Calculated properties

Calculations on the molecular O₂ interstitial defect in a-In₂O₃ with DFT (r2SCAN) (remark: a learned potential made the glass; not checked against measurements; it may sooner change its charge at most sites; a lower hop is often missed; one hop doesn't show how mobile it is; the sites that gave a value needn't be typical) yield a standard deviation over sites beside voids of the lowest single-hop barrier (charge 0, O2 moves to another place) of 1.04 eV.

Calculations on a molecule of N₂ occupying an interstice in an amorphous oxide of Ga and Zn in the atomic ratio 1:1 with HSE06 (relaxed in HSE06) (remark: a learned potential made the glass; not checked against measurements; a lower hop is often missed; one hop doesn't show how mobile it is) yield a standard deviation over sites beside voids of the lowest single-hop barrier (charge 0, N2 moves to another place) of 0.40 eV.

Calculations on a molecule of O₂ occupying an interstice in an amorphous oxide of In and Ga in the atomic ratio 1:1 with DFT (r2SCAN) (remark: a learned potential made the glass; not checked against measurements; only 4 of 8 sites gave a value; it may sooner change its charge at most sites; a lower hop is often missed; one hop doesn't show how mobile it is; the sites that gave a value needn't be typical) yield a standard deviation over sites beside voids of the lowest single-hop barrier (charge 0, O2 moves to another place) of 0.60 eV.

With DFT (r2SCAN), we obtain for an interstitial N2 molecule in amorphous In-Ga-Zn oxide (In:Ga:Zn = 5:1:6) (remark: a learned potential made the glass; not checked against measurements; a lower hop is often missed; one hop doesn't show how mobile it is) a standard deviation over sites beside voids of the lowest single-hop barrier (charge 0, N2 moves to another place) of 0.36 eV.